Simulation summary

ZnZrHf2 (P2/m) by r2SCAN → optical reflectivity R at 450 nm 56 %, optical reflectivity R at 550 nm 55 %, optical reflectivity R at 633 nm 54 %, optical reflectivity R at 650 nm 55 %
Au2AgBa2 (Immm) by r2SCAN → optical reflectivity R at 450 nm 46 %, optical reflectivity R at 550 nm 53 %, optical reflectivity R at 633 nm 55 %, optical reflectivity R at 650 nm 56 %
La4ON3 (Cmmm) by r2SCAN → optical reflectivity R at 450 nm 19 %, optical reflectivity R at 550 nm 16 %, optical reflectivity R at 633 nm 13 %, optical reflectivity R at 650 nm 12 %
SmLiGe2 (Pnma) by r2SCAN → optical reflectivity R at 450 nm 46 %, optical reflectivity R at 550 nm 46 %, optical reflectivity R at 633 nm 45 %, optical reflectivity R at 650 nm 44 %
Sn4InPd3Ba2 (P-4m2) by r2SCAN → optical reflectivity R at 450 nm 42 %, optical reflectivity R at 550 nm 50 %, optical reflectivity R at 633 nm 57 %, optical reflectivity R at 650 nm 56 %
CeZnGa (P63/mmc) by r2SCAN → optical reflectivity R at 450 nm 38 %, optical reflectivity R at 550 nm 54 %, optical reflectivity R at 633 nm 54 %, optical reflectivity R at 650 nm 54 %
Au6AgCr (P4/mmm) by r2SCAN → optical reflectivity R at 450 nm 53 %, optical reflectivity R at 550 nm 63 %, optical reflectivity R at 633 nm 74 %, optical reflectivity R at 650 nm 75 %
ScLaAs2 (R-3m) by r2SCAN → optical reflectivity R at 450 nm 37 %, optical reflectivity R at 550 nm 38 %, optical reflectivity R at 633 nm 37 %, optical reflectivity R at 650 nm 37 %
TiTa2V2B6 (Cmmm) by r2SCAN → optical reflectivity R at 450 nm 46 %, optical reflectivity R at 550 nm 49 %, optical reflectivity R at 633 nm 53 %, optical reflectivity R at 650 nm 54 %
TiNb3Mo4 (Pmmm) by r2SCAN → optical reflectivity R at 450 nm 56 %, optical reflectivity R at 550 nm 55 %, optical reflectivity R at 633 nm 58 %, optical reflectivity R at 650 nm 58 %
La6P2Te3S (C2/m) by r²SCAN+rVV10 → optical reflectivity R at 450 nm 24 %, optical reflectivity R at 550 nm 22 %, optical reflectivity R at 633 nm 13 %, optical reflectivity R at 650 nm 12 %
La2Y2CBi2 (I4/mmm) by r²SCAN+rVV10 → optical reflectivity R at 450 nm 38 %, optical reflectivity R at 550 nm 36 %, optical reflectivity R at 633 nm 32 %, optical reflectivity R at 650 nm 31 %
Nb4SiBi2 (I4/mcm) by r2SCAN → optical reflectivity R at 450 nm 49 %, optical reflectivity R at 550 nm 53 %, optical reflectivity R at 633 nm 52 %, optical reflectivity R at 650 nm 52 %
CdNi4Tm (F-43m) by r2SCAN → optical reflectivity R at 450 nm 46 %, optical reflectivity R at 550 nm 62 %, optical reflectivity R at 633 nm 68 %, optical reflectivity R at 650 nm 69 %
Sc8PTe3Se3 (R-3m) by r2SCAN → optical reflectivity R at 450 nm 25 %, optical reflectivity R at 550 nm 31 %, optical reflectivity R at 633 nm 46 %, optical reflectivity R at 650 nm 48 %
AgRh5S8 (F-43m) by r2SCAN → optical reflectivity R at 450 nm 42 %, optical reflectivity R at 550 nm 43 %, optical reflectivity R at 633 nm 42 %, optical reflectivity R at 650 nm 42 %
AlPtLa (Pnma) by r2SCAN → optical reflectivity R at 450 nm 47 %, optical reflectivity R at 550 nm 49 %, optical reflectivity R at 633 nm 53 %, optical reflectivity R at 650 nm 53 %
In3PtRh2La3 (P-62m) by r2SCAN → optical reflectivity R at 450 nm 50 %, optical reflectivity R at 550 nm 52 %, optical reflectivity R at 633 nm 51 %, optical reflectivity R at 650 nm 50 %
ZrHf2Ca3P6 (C2/m) by r2SCAN → optical reflectivity R at 450 nm 29 %, optical reflectivity R at 550 nm 46 %, optical reflectivity R at 633 nm 45 %, optical reflectivity R at 650 nm 45 %
SrPtAl4 (Cmcm) by r2SCAN → optical reflectivity R at 450 nm 58 %, optical reflectivity R at 550 nm 58 %, optical reflectivity R at 633 nm 63 %, optical reflectivity R at 650 nm 63 %
V (P6_3/mmc) by r2SCAN → optical reflectivity R at 450 nm 55 %, optical reflectivity R at 550 nm 63 %, optical reflectivity R at 633 nm 67 %, optical reflectivity R at 650 nm 67 %
CrIr3 (P63/mmc) by r2SCAN → optical reflectivity R at 450 nm 69 %, optical reflectivity R at 550 nm 65 %, optical reflectivity R at 633 nm 61 %, optical reflectivity R at 650 nm 60 %
Ga4Zn7Y3 (C2/m) by r2SCAN → optical reflectivity R at 450 nm 57 %, optical reflectivity R at 550 nm 58 %, optical reflectivity R at 633 nm 61 %, optical reflectivity R at 650 nm 61 %
Zn5Rh6W (Cmmm) by r2SCAN → optical reflectivity R at 450 nm 56 %, optical reflectivity R at 550 nm 56 %, optical reflectivity R at 633 nm 54 %, optical reflectivity R at 650 nm 54 %
Al4GaTi (Cmc2_1) by r2SCAN → optical reflectivity R at 450 nm 64 %, optical reflectivity R at 550 nm 63 %, optical reflectivity R at 633 nm 63 %, optical reflectivity R at 650 nm 64 %
AlRh2Si (Cmcm) by r2SCAN → optical reflectivity R at 450 nm 41 %, optical reflectivity R at 550 nm 39 %, optical reflectivity R at 633 nm 37 %, optical reflectivity R at 650 nm 38 %
Zn6Y5Ca (Cmmm) by r2SCAN → optical reflectivity R at 450 nm 48 %, optical reflectivity R at 550 nm 49 %, optical reflectivity R at 633 nm 49 %, optical reflectivity R at 650 nm 49 %
GaTi5As2 (I4/mcm) by r2SCAN → optical reflectivity R at 450 nm 44 %, optical reflectivity R at 550 nm 49 %, optical reflectivity R at 633 nm 52 %, optical reflectivity R at 650 nm 53 %
CaRh6Se8 (R-3) by r2SCAN → optical reflectivity R at 450 nm 44 %, optical reflectivity R at 550 nm 47 %, optical reflectivity R at 633 nm 50 %, optical reflectivity R at 650 nm 50 %
Al4AgSr3 (Pmmn) by r2SCAN → optical reflectivity R at 450 nm 49 %, optical reflectivity R at 550 nm 53 %, optical reflectivity R at 633 nm 56 %, optical reflectivity R at 650 nm 55 %
ScMn2Al (P4mm) by r2SCAN → optical reflectivity R at 450 nm 48 %, optical reflectivity R at 550 nm 60 %, optical reflectivity R at 633 nm 59 %, optical reflectivity R at 650 nm 59 %
ScCo6Ge4Si2 (P6/mmm) by r2SCAN → optical reflectivity R at 450 nm 50 %, optical reflectivity R at 550 nm 38 %, optical reflectivity R at 633 nm 35 %, optical reflectivity R at 650 nm 37 %